Calculated properties

Crystal & Symmetry & Case & Functional & Result \\
\hline
Ru$_3$Ti$_5$ & P4/mmm, no. 123 & - & HISS & density of states N(E) averaged over approximately E$_F$ ± 0.2 eV 0.490 states/eV per atom; Voigt–Reuss–Hill shear modulus 118.0 GPa; modulus of elasticity (Hill average) 297.8 GPa; single-crystal elastic constant C11 438.3 GPa; single-crystal elastic constant C12 87.09 GPa; single-crystal elastic constant C13 115.4 GPa \\
FePdCu2 & I-4m2 & spins up-up-down & LDA & computed energy gap 0.00 eV \\